Computed values

crystal & space group & method & result \\
\hline
monoclinic AgCd$_{2}$GaSe$_{2}$S$_{2}$ & No. 8 & r2SCAN & temperature derivative of the valence band maximum energy at 300 K without thermal expansion 0.10 meV/K; VBM ZPR (fixed lattice) 37 meV; VBM renormalization at 300 K without thermal expansion 54 meV \\
tetragonal Sc$_{2}$WO$_{6}$ & No. 136 & r2SCAN & temperature derivative of the valence band maximum energy at 300 K without thermal expansion 0.23 meV/K; VBM ZPR (fixed lattice) 248 meV; VBM renormalization at 300 K without thermal expansion 282 meV \\
tetragonal BeCdGe$_{2}$As$_{4}$ & No. 82 & r2SCAN & temperature derivative of the valence band maximum energy at 300 K without thermal expansion 0.12 meV/K; VBM ZPR (fixed lattice) 18 meV; VBM renormalization at 300 K without thermal expansion 43 meV \\
orthorhombic ordered CdTe$_{0.25}$Se$_{0.75}$ & No. 25 & r2SCAN & CBM shift per unit temperature at 300 K excluding lattice expansion -0.12 meV/K; conduction band edge shift due to zero-point motion in a fixed cell -17 meV; fixed-lattice ΔE$_{CBM}$(300 K) -48 meV \\
Mo2Se3S & P3m1 & r2SCAN & temperature derivative of the valence band maximum energy at 300 K without thermal expansion 0.01 meV/K; VBM ZPR (fixed lattice) 4 meV; VBM renormalization at 300 K without thermal expansion 5 meV \\
triclinic Ag$_{3}$Cu$_{3}$P$_{2}$S$_{8}$ & No. 1 & r2SCAN & temperature derivative of the valence band maximum energy at 300 K without thermal expansion 0.00 meV/K; VBM ZPR (fixed lattice) 24 meV; VBM renormalization at 300 K without thermal expansion 18 meV \\
orthorhombic PbTi$_{2}$O$_{5}$ & No. 59 & r2SCAN & temperature derivative of the valence band maximum energy at 300 K without thermal expansion 0.53 meV/K; VBM ZPR (fixed lattice) 255 meV; VBM renormalization at 300 K without thermal expansion 351 meV \\
tetragonal ordered Mg$_{0.75}$Cd$_{0.25}$Te & No. 115 & r2SCAN & temperature derivative of the valence band maximum energy at 300 K without thermal expansion 0.36 meV/K; VBM ZPR (fixed lattice) 50 meV; VBM renormalization at 300 K without thermal expansion 133 meV \\